face-centered cubic Ni, tungsten substitutional, on 1 of 27 sublattice sites / DFT-LDA (remark: doubtful: it includes the strain energy of another functional's geometry) / substitution energy -0.63 eV